DFT results

interfacial Zn at coincident Mo(110)/3C-SiC(111) (Si-terminated), one solute atom per 0.84 nm², matched at 6:5 surface cells, rotated by 19.5°, SiC strained by 2.3% and 0.2%
functional: PBEsol
remark: not checked against measurements; an idealized interface, with no sites tried inside the SiC
segregation energy at the preferred site with respect to the substitutional position in bulk Mo (negative = exothermic): -0.09 eV

reaction Mo(PhEt)2* → Mo(cyclo[C(CHCH3)CHCHCHCHCH])(PhEt)* + H* on Mo(321) precovered with 9.0 NH per nm², 1.67 nm² cell, PhEt: ethylbenzene
functional: r2SCAN+rVV10//rev-vdW-DF2
remark: the same calculation in rev-vdW-DF2 missed its lab check on clean surfaces' barriers; the layer rearranges into a higher form than its reference, and a lower one may exist; the search may have missed a lower arrangement of the layer; it binds differently on the clean surface
change in apparent activation energy relative to the clean surface, both measured from the gas phase: 6.17 eV

F-Si(100)(2×1) with one Si-F bond on each dimer atom, one impact of a neutral 5 eV Cl atom, incident along the normal, aimed at a point 0.1 Å from the highest Si atom, on a line that passes 0.59 Å from F 1.5 Å above the top and 0.10 Å from Si at the top, slab at 0 K
functional: r2SCAN
remark: not checked against measurements; one trajectory, not a mean
lasting energy change of the relaxed slab holding the Cl and whatever left it, at rest, relative to the untouched slab and the free projectile: -2.06 eV

N on O's site with added F near the interface of amorphous Al2O3 on amorphous InGaZnO4, 6.5 Å into the amorphous InGaZnO4 from interface 1
functional: HSE06
remark: one site in one model; the glass itself may hold the carrier; includes a wider rearrangement of the stack; an unsure charge correction; its depth differs with its charge; this method missed its lab check
ε(+4/+2) − E_VBM, a-InGaZnO4: 2.01 eV